[DFT (PBEsol)] ordered Sc₀.₄Ga₀.₂Al₀.₄N (Imm2, orthorhombic), point defect Al_Sc⁰ (site 1 of 2), 50-atom simulation cell: theoretical largest eigenvalue gap in the neighborhood of the Fermi level = 2.453 eV, theoretical occupied-unoccupied gap = 2.453 eV
[DFT (PBEsol)] B1 gallium mononitride, point defect Sc_Ga, 1 out of 16: theoretical largest eigenvalue gap in the neighborhood of the Fermi level = 0.438 eV, theoretical occupied-unoccupied gap = 0.438 eV; vs lab value: undoped GaN (wurtzite, P63mc): band gap = 3.4 eV (at Γ)
[hybrid DFT (HSE06)] Cu4Zn2Si2TeSe7 (P1), close pair (remark: doubtful: the cells may differ in a second way, such as a distortion that only some of them made, so their differences needn't come from the stated change): theoretical largest eigenvalue gap in the neighborhood of the Fermi level = 1.518 eV, theoretical occupied-unoccupied gap = 1.518 eV
[mBEEF] Sc5GaN6 (C2/m), neutral Sc vacancy (site 1 of 3), 36-atom cell (remark: doubtful: the moment doesn't fit the electron count, so bands are partly filled on this k-mesh): theoretical largest eigenvalue gap in the neighborhood of the Fermi level = 1.179 eV, theoretical occupied-unoccupied gap = 0.000 eV
[DFT (PBEsol)] ordered Mg₀.₂Cd₀.₈S₀.₆Se₀.₄ (P1, triclinic), point defect V_Se⁰ (next to 2 Cd and 2 Mg), 30-atom simulation cell: theoretical largest eigenvalue gap in the neighborhood of the Fermi level = 1.466 eV, theoretical occupied-unoccupied gap = 1.466 eV
[r2SCAN0] Al1 Cd3 In1 O6 (R3m, rhombohedral), point defect V_O⁰ (site 2 of 6), 33-atom simulation cell: theoretical largest eigenvalue gap in the neighborhood of the Fermi level = 1.101 eV, theoretical occupied-unoccupied gap = 1.101 eV
[HISS] S2 Se4 Sn2 Ti1 (P-3m1, trigonal), point defect Zr_Ti, 1 out of 4: theoretical largest eigenvalue gap in the neighborhood of the Fermi level = 0.917 eV, theoretical occupied-unoccupied gap = 0.917 eV
[DD-RSH-CAM] Cd5 S1 Te6 Zn2 (P1, triclinic), point defect S_Te⁰ (site 1 of 6), 28-atom simulation cell: theoretical largest eigenvalue gap in the neighborhood of the Fermi level = 1.589 eV, theoretical occupied-unoccupied gap = 1.589 eV
[HISS] CaCu3Sn4O12 (Im-3), S substituting for O, 1 in 24: theoretical largest eigenvalue gap in the neighborhood of the Fermi level = 3.634 eV, theoretical occupied-unoccupied gap = 3.634 eV, total magnetic moment per cell = 6 Bohr magnetons, maximum local spin moment = 0.793 Bohr magnetons
[r2SCAN0] Al6 As5 Sb1 (Pm, monoclinic), point defect Sb_As⁰ (site 5 of 5), 24-atom simulation cell: theoretical largest eigenvalue gap in the neighborhood of the Fermi level = 2.311 eV, theoretical occupied-unoccupied gap = 2.311 eV
[B3LYP] In2 Mg3 O6 (R3m, rhombohedral), point defect Pb_In (5-fold site), 1 out of 6 (remark: doubtful: the cells may differ in a second way, such as a distortion that only some of them made, so their differences needn't come from the stated change): theoretical largest eigenvalue gap in the neighborhood of the Fermi level = 1.523 eV, total magnetic moment per cell = 0.500 Bohr magnetons, maximum local spin moment = 0.109 Bohr magnetons
[DFT (PBEsol)] Ge4 N8 Si1 Zr1 (R3m, rhombohedral): theoretical largest eigenvalue gap in the neighborhood of the Fermi level = 1.413 eV, theoretical occupied-unoccupied gap = 1.413 eV